formula  space group  system  functional  remark  energy of formation [eV per atom]  experiment
AgSn4  P4/nbm, tetragonal  -  PET-MAD-S 1.6 (machine-learned potential)  -  0.15  -
Cd4SeSPo2  I-4  -  PET-MAD-S 1.6 (machine-learned potential)  -  -0.56  -
La4PSe2S  I4/mmm, tetragonal  -  HSE06  -  -2.18  -
Cs2TlAs  Amm2, orthorhombic  -  PBEsol  -  -0.30  -
Na3Ca3Sb2Bi  P-62m, hexagonal  -  PBEsol  -  -0.75  -
Y8O5N  C222, orthorhombic  -  r²SCAN  -  -2.47  -
Y4Ga2O  I4/mmm  -  LDA  doubtful: it includes the strain energy of another functional's geometry  -1.31  -
Y4CS3  I4/mmm, tetragonal  -  HSE06  doubtful: it includes the strain energy of another functional's geometry  -1.84  -
Zr2I2BrCl  P1  -  HSE06+D3(BJ)  -  -1.54  -
ZrSHCl  R3m, rhombohedral  -  PBEsol  doubtful: it includes the strain energy of another functional's geometry  -1.44  -
ordered RbCl0.2I0.8  Immm, orthorhombic  -  rMS-RPBEl  doubtful: it includes the strain energy of another functional's geometry  -1.62  -
Sc3C  R-3m  -  HSE06  doubtful: it includes the strain energy of another functional's geometry  -0.37  -
HfZr2TiTe8  P2/m  sheet, 1 layer  r2SCAN+D3(BJ)  -  -0.87  -
Mg2Cd2PdPtCu6  R3m, rhombohedral  -  r²SCAN  -  -0.24  -
NbSi2C3  Imm2, orthorhombic  -  r²SCAN  -  0.00  -
corundum-type diindium trisulfide  -  -  PBEsol  -  -0.59  In2S3 (I41/amd): formation enthalpy -355.6 kJ/mol (298 K)
RbScGeCl6  P312  -  PBEsol  -  -1.75  -
RbMnVCl6  P312, trigonal  -  r2SCAN+rVV10  doubtful: it includes the strain energy of another functional's geometry  -1.82  -
PdNiSn2  P-3m1, trigonal  -  SevenNet-0 (machine-learned potential)  -  -0.40  -
YCoGa  P-62m, hexagonal  -  SevenNet-0 (machine-learned potential)  -  -0.48  -
ZrCo2As2  P4/nmm, tetragonal  -  MACE-MPA-0 (machine-learned potential)  -  -0.54  -
InGa2As3  C2221  -  r²SCAN  -  -0.42  -
RhPt  P4/nmm  -  PET-MAD-S 1.6 (machine-learned potential)  -  -0.05  -
MgRh2Si  Cmcm, orthorhombic  -  r2SCAN+rVV10  doubtful: it includes the strain energy of another functional's geometry  -0.74  -
ordered W0.2Mo0.8Ge2  Fmmm, orthorhombic  -  HSE06  doubtful: it includes the strain energy of another functional's geometry  -0.13  -
C40 vanadium disilicide  -  -  RPA@r2SCAN  -  -0.40  formation enthalpy -30 kcal/mol (298 K)
NaLiTe  Pnma  -  LDA  -  -1.02  -
Nb2RhAu2  Immm  -  PBEsol  -  -0.27  -
Tl2HgSnTe4  I-42m, tetragonal  -  MACE-MPA-0 (machine-learned potential)  -  -0.27  -
Y4ScS4  I4/m  -  PBEsol  -  -1.88  -
Ga6N5P  R3, rhombohedral  -  vdW-DF-cx  doubtful: it includes the strain energy of another functional's geometry  -0.45  -
HfTa3C2  C2/m, monoclinic  -  PBEsol  -  -0.64  -